Simulation summary

Compound	Symmetry	Case	Functional	Theoretical largest energy gap near the Fermi level [eV]	Theoretical HOMO-LUMO gap [eV]
MgZn2WO6	R3	neutral Zn vacancy (6-fold site), 40-atom cell	optB88-vdW	2.834	0.000